According to r2SCAN+rVV10, ordered CsI1.5Br0.5 (C2/m) has a formation energy from the elements of -1.27 eV atom⁻¹. At the r2SCAN+rVV10 level, Sr3Bi2Te2S4 (R-3m) shows a formation energy from the elements of -1.50 eV atom⁻¹. At the r²SCAN level, Rb3TlF6 (I4/mmm) shows a formation energy from the elements of -2.55 eV atom⁻¹. According to r2SCAN+rVV10, SrSiH (Cmcm) has a formation energy from the elements of -0.50 eV atom⁻¹. At the r2SCAN+rVV10 level, Tl2ZnS4 (P2_1/m) shows a formation energy from the elements of -0.38 eV atom⁻¹. At the r2SCAN+rVV10 level, CsCu3Te2 (P-3m1) shows a formation energy from the elements of -0.28 eV atom⁻¹. At the r2SCAN+rVV10 level, CaY2Ge2Te2 (R-3m) shows a formation energy from the elements of -1.29 eV atom⁻¹. According to r2SCAN+rVV10, NaYb3N (P63/mmc) has a formation energy from the elements of -0.54 eV atom⁻¹. At the r²SCAN level, KGeAs (R3m) shows a formation energy from the elements of -0.40 eV atom⁻¹. At the r²SCAN level, BaZn5 (P6/mmm) shows a formation energy from the elements of -0.18 eV atom⁻¹. At the r²SCAN level, Mg2Pd5Zn3 (Cmmm) shows a formation energy from the elements of -0.65 eV atom⁻¹. According to r2SCAN+rVV10, Ag2HgI4 (I-4) has a formation energy from the elements of -0.29 eV atom⁻¹. According to r²SCAN, A15 Ti3Ir (Pm-3n) has a formation energy from the elements of -0.61 eV atom⁻¹. According to r²SCAN, SrCu4As2 (R-3m) has a formation energy from the elements of -0.41 eV atom⁻¹. According to PBEsol, Ra2SrCa (P4/mmm) has a formation energy from the elements of 0.06 eV atom⁻¹. According to r²SCAN, LaVGe3 (P63/mmc) has a formation energy from the elements of -0.64 eV atom⁻¹.